Formula & Space group & System & Method & Result \\
\hline
TaNbP$_{2}$ & Pmm2, #25 & sheared by +5.4% between the [001] and [010] axes & GGA-PBE & density of states within about 0.2 eV of the Fermi level 0.191 states/eV per atom \\
SnAl2 & Immm & +0.8% biaxial strain in the (010) plane & GGA-PBE & density of states within about 0.2 eV of the Fermi level 0.459 states/eV per atom; mean Fermi velocity 13.79 10⁵ m/s; mean in-plane stress, positive in tension 0.738 GPa \\